At the r²SCAN+SOC level, B2 TiRu [Pm-3m] (r2SCAN structure) shows a ρ₀λ product (constant mean free path approximation) of 16.6 ×10⁻¹⁶ Ω m².
At the LAK level, GaLa₃ [Pm-3m] (DFT-r2SCAN optimised crystal structure) (remark: the lattice has imaginary phonons at 295 K in one or more functionals) shows a ρ₀λ product (constant mean free path approximation) of 11.4 ×10⁻¹⁶ Ω m².